Computed values

Interstitial H paired with Zn substituting for Cu in cubic Cu (No. 225) (108-site supercell) was studied in PBEsol on rescaled r²SCAN geometries (remark: not checked against measurements), where its binding energy (most stable structure identified, positive for attraction and negative for repulsion) equals 0.006 eV.
ring opening of adsorbed cyclo[C(CHC)CH(O)CHCCH] to CHCCHCH(O)CCHC* on Rh(100) was studied in r²SCAN+rVV10//rev-vdW-DF2 (remark: not checked against measurements), where its surface reaction energy ΔE, each adsorbate in its own cell equals -0.49 eV.
an As vacancy near the interface of Al2O3 on As-terminated GaAs(001) (6.5 Å into the GaAs from interface 1, the upper As-terminated (001) face of GaAs against Al2O3, at a site bonded to 4 Ga) was studied in TASK (remark: one site in one model; not converged with the cell's size; the same calculation in HSE06 missed its lab check), where its thermodynamic charge-state transition energy (+1/-1) from the valence band top of GaAs equals 0.63 eV.
the gas-phase CoH(PF₃)₃ + Si₂H₆ → CoH(SiH₃)₂(PF₃)₃ oxidative addition transition state (singlet path) was studied in ωB97X-D3(BJ), where its breaking Si-Si bond distance equals 2.36 Å, its Mayer bond-order index for the dissociating Si-Si bond equals 0.84, its Co-Si distance of the shorter forming bond equals 2.62 Å, its Mayer BO of the shorter forming Co-Si bond equals 0.28, its d(Co-Si), longer forming bond equals 2.82 Å and its B_Mayer(Co–Si) for the longer forming bond equals 0.23.
Within r²SCAN+rVV10, the reaction SiH(NMe2)3 → SiH(NMe2)2* + NMe2* (dissociative adsorption) on adsorbate-free α-quartz SiO₂(0001) slab capped by siloxane linkages (1.44 nm² cell) (remark: another bond may react more easily; may be largely strain) is found to have an outward dipole moment change of the cell, from the pre-step surface to the adsorbed products of 0.51 e Å.
Within PBEsol ΔSCF on r²SCAN geometries, gallium-site indium neighboring interstitial lithium in beta-Ga₂O₃ (charge +1, on the Ga site with 6 O at 1.94 to 2.07 Å, atom: In with 6 O at 2.07 to 2.21 Å, part of the defect) (remark: such values missed their lab check, which had only other elements) is found to have an In 3d core-level binding energy shift relative to substitutional In on the Ga site in charge state 0 of 0.42 eV.
Hafnium-site titanium neighboring interstitial hydrogen in o-HfO₂ (No. 29) (charge +1, C1 symmetry, local vibrational mode: the highest of 3, mainly a stretch of O-H) was studied in RPBE at r²SCAN's lattice (remark: rough, as the stretch pulls hard on its neighbours), where its harmonic frequency ω equals 3378 1/cm.
Zirconium-site platinum in monoclinic ZrO₂ (charge +1, spin 1/2, about C1 symmetry, nucleus: Zr with 7 O at 2.04 to 2.34 Å, 2.34 Å from the atom with the most spin) was studied in PBEsol on HSE06 geometries (remark: hardly checked against measurements for such a metal; the isotropic part lacks core polarization), where its b(⁹¹Zr) (axial hf coupling, A∥ = a + 2b) equals 0.18 MHz.
Within RPBE//rev-vdW-DF2, bond scission in SiCl₃CH₂CHCH₂* to give CH₂CHCH₂* and SiCl₃* on NiSi(010) with a mixed Ni–Si termination (axis convention b < a < c) (remark: not checked against measurements) is found to have a surface reaction energy ΔE, each adsorbate in its own cell of 0.01 eV.
Within r2SCAN, the 14 O atoms (those within 4 Å of the defect) at an O vacancy (charge 0; the missing O was bonded to 2 In and 1 Ga; nearest metals In at 1.6 Å, Ga at 1.8 Å, In at 2.7 Å, Ga at 3.0 Å and Ga at 3.3 Å) in amorphous In-Ga oxide (In:Ga = 1:2) (remark: not checked against measurements; a learned potential made the glass) is found to have a mean initial-state O 1s core-level shift (CLS) in binding energy vs. the same atoms without the defect of -0.07 eV.
A Cl atom (bonded to 3 Pd of the surface) of the adsorbed product of the step TiCl4 → TiCl3* + Cl* on pristine Pd(111) (coverage 0.95 per nm²) was studied in r²SCAN ΔSCF on r²SCAN+rVV10 geometries (remark: its lab check passed, but had no case like this; the product may have lower forms), where its binding energy of the Cl 2p3/2 photoemission line (zero at the Fermi level, calibrated using one measured line) equals 197.96 eV.
Vacancy-mediated hafnium diffusion in trigonal W₂C (No. 162) (on W's site, paired with a vacancy of W) was studied in RPBE on r²SCAN geometries (remark: not checked against measurements), where its vacancy–solute binding energy, positive for attraction equals 0.09 eV.
the reaction Co(tmeda)Cl2* → CoCl2* + tmeda* on Si-terminated CoSi2(111) (tmeda: tetramethylethylenediamine) was studied in harmonic transition-state theory on optB88-vdW//rev-vdW-DF2 (remark: the same calculation in rev-vdW-DF2 missed its lab check on barriers), where its log10 of the forward rate coefficient in s⁻¹ at 200 °C equals 7.0, its log10 of the forward rate coefficient in s⁻¹ at 300 °C equals 8.1 and its log10 of the forward rate coefficient in s⁻¹ at 400 °C equals 8.9.
Within RPBE on r²SCAN geometries, ruthenium vacancy diffusion in cubic RuAl (No. 221) (self-diffusion, rich limits set by the pure elements or spontaneous vacancies, ignoring other compounds) (remark: the same calculation in r2SCAN missed its lab check; diffusion in real samples may be far faster) is found to have a diffusion activation energy at the equilibrium vacancy concentration under Ru-rich conditions of 3.63 eV and a diffusion activation energy at the equilibrium vacancy concentration under Al-rich conditions of 2.36 eV.
HfS2 (P-3m1) with V on 4.17% of the Hf sites (6.2×10²⁰ cm⁻³) (bulk layered crystal, periodic array of neutral dopants, at the undoped r2SCAN+rVV10 lattice, no spin-orbit coupling) was studied in LAK on r²SCAN+rVV10 geometries (remark: not checked against measurements), where its VBM shift upon doping, with host-core alignment equals 0.021 eV, its spectral weight P_Km(k) of the valence band edge state equals 99 %, its vanadium character of the valence band edge equals 0.4 %, its spin splitting at the top of the valence band (E_minority − E_majority) equals -0.009 eV, its energy shift of the bottom of the conduction band on doping, with the cores of the host atoms lined up equals 0.001 eV and its conduction-band-edge spectral weight after doping equals 73 %.
Within transition-state theory on RPBE//r²SCAN+rVV10, the reaction Ta-N-H* + AlCl3 → Ta-N-AlCl2* + HCl (next cycle's ligand exchange; following N-H* + TaCl5 → N-TaCl4* + HCl and then N-TaCl4* + NH3 → N-TaCl3(NH2)* + HCl and then N-TaCl3(NH2)* + NH3 → N-TaCl2(NH2)2* + HCl and then N-TaCl2(NH2)2* + NH3 → N-TaCl(NH2)3* + HCl and then N-TaCl(NH2)3* + NH3 → N-Ta(NH2)4* + HCl; the grafted Ta is bonded to one NH of the surface) on β-Si₃N₄(0001) surface with 6.0 NH₂/nm² and 6.0 NH/nm² (1.50 nm² cell) (remark: r2SCAN+rVV10 missed its lab check on barriers; a higher saddle may lie on the way; a lower path may exist; the products lie above the transition state) is found to have a log₁₀ of the barrier-crossing rate constant (s⁻¹) from an intermediate at 100 °C of -5.2, a log₁₀ of the barrier-crossing rate constant (s⁻¹) from an intermediate at 200 °C of -1.4, a log₁₀ of the barrier-crossing rate constant (s⁻¹) from an intermediate at 300 °C of 1.1 and a log₁₀ of the barrier-crossing rate constant (s⁻¹) from an intermediate at 400 °C of 2.8.
an unbroken Si–N bond near the interface of nitrided SiO₂ on (110) silicon (0.2 Å into the amorphous SiO2 from interface 1, total charge 0, reaction: Si-N + H2 → Si-H + H-N) was studied in r2SCAN (remark: one path at one site in one model; may include a change elsewhere in the stack; only H's modes are counted; not checked against measurements), where its ΔE_ZPE‡ (forward, H) equals -0.023 eV, its ZPE correction to the forward barrier (D) equals -0.017 eV, its ZPVE correction to the reverse reaction barrier with H equals -0.120 eV, its zero-point energy correction to the reverse barrier for deuterium equals -0.085 eV, its zero-point energy contribution to ΔE of reaction, with hydrogen equals 0.097 eV and its ΔE_ZPE (reaction, D) equals 0.069 eV.
Within rev-vdW-DF2, Zr in place of one Ti atom 4.5 Å below the Ti(0001) surface (remark: magnetic, but relaxed without spin) is found to have a height of Zr relative to the top atomic plane of the clean surface of -4.48 Å, a distance of Zr from the ideal lattice position of 0.05 Å, a nearest Zr–Ti separation of 2.93 Å, a q_Bader(Zr) of -0.34 e and a Δr_max (host atoms) of 0.12 Å.
Within B3LYP-D4/C-PCM, the first intermediate in the aqueous cleavage of the Si-N bond of Si(NH2)(OH)2-N(SiH3)2 (a cluster model of silicon nitride) by HO2⁻ (keeping its O-O bond) (3 further explicit waters, etchant at 1 mol/L, associative path; at this point: adduct) is found to have a r(Si–N_leaving) of 1.780 Å.
Within ωB97M-V/SMD//B3LYP-D4, the aqueous reaction Si(NH₂)₂(OH)-N(SiH₃)₂ + H₂PO₄⁻ (Si–N scission, SiN_x cluster model) (3 further explicit waters, etchant at 1 mol/L, associative path) (remark: this method missed its lab check) is found to have an electronic energy of the adduct (third intermediate) referenced to the infinitely separated reactants of -65.8 kJ/mol, an E_el(TS4, Si–N cleavage) − E_el(separated reactants) of -53.7 kJ/mol and an electronic energy of the product complex relative to the isolated reactants of -73.0 kJ/mol.
Within r2SCAN, an O vacancy holding one H (charge 0; as H on metal; the missing O was bonded to 1 Ga and 3 Zn; nearest metals Ga at 1.7 Å, Zn at 2.0 Å, Zn at 2.8 Å, Zn at 3.1 Å and Ga at 3.5 Å) in a-GaZnO (Ga:Zn = 1:2) (remark: not checked against measurements; a learned potential made the glass; the structure isn't a minimum in HSE06; it may ionize in a larger cell; this form is never the stable one in HSE06) is found to have a root-mean-square width of the entire electron spin resonance spectrum arising from indium, gallium and hydrogen hyperfine interactions of 4.6 mT, an overall ESR hyperfine broadening from In, Ga and H nuclei (standard deviation σ, single dominant nucleus excluded) of 3.6 mT and a spin participation ratio (as a fraction of a cell of about 160 atoms) of 0.040.
Within HSE06 (relaxed in HSE06), Cl on O's site in amorphous In-Ga oxide (In:Ga = 3:1) (at an O site originally bonded to Ga at 1.89 Å, Ga at 1.98 Å, In at 2.15 Å, In at 2.45 Å) (remark: a learned potential made the glass; not checked against measurements; one site in one model; includes a lasting rearrangement of the glass) is found to have a Fermi level, counted upwards from the conduction band minimum, at which the ion takes two electrons and parts into a neutral O vacancy and a distant ion (charge +1) of 1.06 eV.
Within RPBE on r²SCAN geometries, vacancy-mediated bismuth diffusion in orthorhombic TiSi₂ (No. 63) (on Si's site, paired with a vacancy of Si, axes a < c < b, rich limits set by the pure elements or spontaneous vacancies, ignoring other compounds) (remark: the same calculation in r2SCAN missed its lab check; diffusion in real samples may be far faster) is found to have a diffusion activation energy at the equilibrium vacancy concentration under Ti-rich conditions of 0.26 eV and a diffusion activation energy at the equilibrium vacancy concentration under Si-rich conditions of 0.95 eV.
The reaction O(surface) + 2 HCl(g) → 2 Cl(surface) + H2O(g) on initially clean α-Al₂O₃(11̄02) slab in which 4.1 oxygen atoms per nm² have each been exchanged for 2 Cl (1.22 nm² cell) was studied in RPA@PBEsol//r²SCAN+rVV10 (remark: not checked against measurements; a rebuilt layer, which a real surface needn't reach), where its ΔE_r averaged over coverage from 0 to this value equals -0.99 eV.
An O atom (bonded to 1 Si at 1.58 Å and 1 La at 2.25 Å with an angle of 110°; bonded to the added La; 3.5 Å into the amorphous SiO2 from the electrode's outer plane) at La on Si's site (2.8 Å into the amorphous SiO2 from the electrode's outer plane) in a stack of amorphous SiO2 between Ru(0001) electrodes with 1.1 more O per nm² was studied in r²SCAN ΔSCF (remark: atoms' shifts narrowly missed their lab check; one small model of the interface), where its O 1s core-level shift relative to the same atom in the defect-free structure equals -1.99 eV.
Within r²SCAN+rVV10, lone Zr adatom on a suspended 1T-PtSe₂ sheet, one layer thick, with a single Pt vacancy (at the transition state for passing through) is found to have a z − z_mid, with z_mid the mid-plane of the sheet of -0.07 Å, a q_Bader(Zr) of 1.92 e, a Hirshfeld spin moment of Zr of 0.04 Bohr magnetons, a total magnetisation of 0.0 Bohr magnetons, a nearest-neighbour Zr–Se distance of 2.48 Å and a nearest-neighbour Zr–Pt distance of 2.55 Å.
Within r2SCAN, GaAlAs₂ (space group P-4m2) in which Cd replaces 3.12% of the Ga atoms (3.4×10²⁰ cm⁻³) (ordered alloy, periodic array of neutral dopants, at the undoped r2SCAN lattice) (remark: the same calculation in HSE06 missed its lab check) is found to have a Δm*_opt/m*_opt due to SOC (undoped host, rigid bands, same p) of 23 %.
Within PBEsol ΔSCF on HSE06 geometries, an O atom (bonded to 1 H at 0.96 Å and 2 Al at 1.82 to 1.98 Å; bonded to the added H; 3.2 Å into the amorphous Al2O3 from the interface at the Si face (0001) of 4H-SiC) at interstitial H (charge +1; 4.0 Å into the amorphous Al2O3 from the interface at the Si face (0001) of 4H-SiC) in a stack of Al₂O₃/4H-SiC(0001) interface (remark: atoms' shifts narrowly missed their lab check; one small model of the interface) is found to have a ΔE_B(O 1s) referenced to the average line position inside the a-Al₂O₃ layer without the defect of 2.00 eV, an initial-state (IS) core-level shift ΔE_IS of O 1s, with the mean binding energy inside the defect-free amorphous Al₂O₃ taken as zero of 1.75 eV and a final-state relaxation component of the oxygen 1s photoemission shift from the average line inside the amorphous Al₂O₃ before the defect is introduced of 0.25 eV.
A C atom (in C9H17N2Zr; bonded to 3 H and N; one of 4 alike) of reacted ZrCp(NMe2)3 (split into C9H17N2Zr (on Al and N) and C2H6N (on Al)) on bare AlN(10-10) (coverage 0.59 per nm²) was studied in HSE06 ΔSCF on r²SCAN+rVV10 geometries (remark: not checked against measurements; other products may be lower), where its C 1s core-level shift relative to C bonded to 3 H and N in gas-phase ZrCp(NMe2)3 equals -0.28 eV.
the CH₃CH₂OH* → CH₃CHOH* + H* step on ruthenium(0001) carrying 3.1 preadsorbed N,N'-dimethylacetamidinate (Me-amd) ligands per nm² (1.59 nm² cell, Me-amd: N,N'-dimethylacetamidinate) was studied in rev-vdW-DF2 (remark: not checked against measurements), where its surface reaction energy ΔE, each adsorbate in its own cell equals 0.36 eV.
An O atom (bonded to 2 Ga and 1 Zn; 2.93 Å from the defect) at an O vacancy (charge 0; the missing O was bonded to 2 Ga and 1 Zn; nearest metals Ga at 1.5 Å, Ga at 1.7 Å, Zn at 2.5 Å, Ga at 3.5 Å and Ga at 3.8 Å) in amorphous Ga-Zn oxide (Ga:Zn = 1:1) was studied in r2SCAN (remark: such values missed their lab check; a learned potential made the glass), where its electric quadrupole coupling constant C_Q of the O-17 nucleus equals 4.86 MHz and its asymmetry parameter of the nuclear quadrupole interaction equals 0.21.
one additional Br atom incorporated in an amorphous TaN matrix (in one cell, at the highest saddle of the easiest endless path, with nearby atoms Ta 2.48, N 2.55, Ta 2.56, Ta 2.68, Ta 2.77, Ta 2.79, Ta 2.79, Ta 3.07 Å away, without zero-point energy) was studied in PBEsol on rescaled r²SCAN geometries (remark: not checked against measurements; a cell of the glass isn't fully settled; the settled glass's own saddles weren't calculated, which makes the barrier unsure; a most stable site has a host atom moved to another place, and a lower one may have been missed; for H in metallic glasses such barriers are mostly above the measured ones; a learned potential made the glass), where its E_a,diff equals 3.88 eV.